{"compound": "monoclinic Ti₂Hf₄Ge₃C₃", "space_group": "C2/c, No. 15", "method": "r2SCAN", "V/N [Å^3/atom]": 15.0}
{"compound": "tetragonal intermetallic Mg₄Rh₃", "space_group": "I4/mmm, No. 139", "method": "r2SCAN", "V/N [Å^3/atom]": 15.7}